Simulation summary

compound & symmetry & functional & result \\
\hline
B2 TiBe & - & r²SCAN & dip position in the reflection spectrum 700 nm; reflectance at the dip 52 % \\
LiCoP2O7 & P21 & r²SCAN+U & energy above the convex hull 6 meV atom⁻¹; mass per unit volume 3.13 g cm⁻³ \\